Calculations on the As7 Ge1 Si8(101) surface (P2/m) with r2SCAN yield a surface energy of 0.17 J m⁻².

Calculations on the C1 Hf3 N1(101̄) surface (C2/m) with r2SCAN yield a surface energy of 1.97 J m⁻².

With r2SCAN, we obtain for the Ga1 Pd8 Pt2(111) surface (C2/m) a surface energy of 1.72 J m⁻².

Calculations on the epsilon-TiO(112̄2) surface with PBEsol yield a surface energy of 1.84 J m⁻².

With r2SCAN, we obtain for the B8 Hf3 V1(101̄3) surface (P6/mmm) a surface energy of 3.16 J m⁻².

Calculations on the Al3 Cs3 O1 Se5(210) surface (P1̄) with r2SCAN yield a surface energy of 0.19 J m⁻².

Calculations on the Hf1 Ru2 Te2 Zr1(001) surface (P4̄m2) with r2SCAN (remark: may be polar) yield a surface energy of 1.67 J m⁻².

With r2SCAN, we obtain for the (100) surface of Nb19Ge5 (Pmmm) a surface energy of 2.21 J m⁻².

Calculations on the Cr₂AlB₂ MAB phase(061) surface with r2SCAN yield a surface energy of 2.42 J m⁻².

With r2SCAN, we obtain for the Al3 Co1(101̄3) surface (P6₃/mmc) (spin polarisation off) a surface energy of 1.58 J m⁻².

Calculations on the Ga1 O1(011) surface (Pnnm) with r2SCAN yield a surface energy of 1.04 J m⁻².

With r2SCAN, we obtain for the (001) surface of Pb5TeS4 (I4/m) a surface energy of 0.17 J m⁻².

Calculations on the O3 Pt1 Zn1(011̄2) surface (R3c) with r2SCAN (remark: may be polar) yield a surface energy of 1.53 J m⁻².

Calculations on the B4 S1 Sc4 Si1(101̄2) surface (P6̄m2) with r2SCAN yield a surface energy of 1.62 J m⁻².

Calculations on the B5 Th1 Y1(111̄) surface (C2/c) with r2SCAN yield a surface energy of 1.85 J m⁻².

With r2SCAN+rVV10, we obtain for the As1 Sn3 Te2(0001) surface (P3̄m1) a surface energy of 0.41 J m⁻².

With r2SCAN, we obtain for the (301) surface of FeNiSb6 (Pn-3) (no spin) a surface energy of 0.93 J m⁻².

Calculations on the Mn5 Pt7(102) surface (Pmmm) with r2SCAN yield a surface energy of 1.88 J m⁻².

With r2SCAN, we obtain for the (0001) surface of BaCaPCl (R3m) a surface energy of 0.38 J m⁻².

With r2SCAN, we obtain for the Au1 Cu2 Se4 V1(101̄3) surface (P3̄m1) a surface energy of 0.41 J m⁻².

Calculations on the (11-20) surface of InGa3S4 (P3m1) with r2SCAN+rVV10 yield a surface energy of 0.88 J m⁻².

With r2SCAN, we obtain for the rutile PbO₂(100) surface a surface energy of 0.95 J m⁻².

Calculations on the (10-12) surface of Pt2TiO6 (P-31m) with r2SCAN (remark: may be polar) yield a surface energy of 1.32 J m⁻².

With r2SCAN, we obtain for the (101) surface of LaPt (Cmcm) a surface energy of 0.91 J m⁻².

Calculations on the Be4 O7 Sr1 Zr1(112̄0) surface (P6₃mc) with r2SCAN yield a surface energy of 1.53 J m⁻².

Calculations on the As17 Cd8 Mg2 Sb3(111̄) surface (C2) with r2SCAN+rVV10 (remark: perhaps lowered by a distortion) yield a surface energy of 0.70 J m⁻².

Calculations on the Ag1 Au1 Cd1 Ge1 Te4(121) surface (I4̄) with r2SCAN yield a surface energy of 0.28 J m⁻².

Calculations on the (100) surface of CsWOF6 (Cm) with r2SCAN+rVV10 yield a surface energy of 0.17 J m⁻².

Calculations on the As1 Ga4 Sb3(310) surface (P4̄3m) with r2SCAN+rVV10 yield a surface energy of 0.78 J m⁻².

Calculations on the Cd1 Cs2 Ge1 Te4(001) surface (Fddd) with r2SCAN+rVV10 yield a surface energy of 0.18 J m⁻².

Calculations on the In1 Te2 Y3(103) surface (Immm) with r2SCAN+rVV10 yield a surface energy of 0.76 J m⁻².

With r2SCAN, we obtain for the Ag1 Li2 Pd1(110) surface (Fm3̄m) a surface energy of 0.85 J m⁻².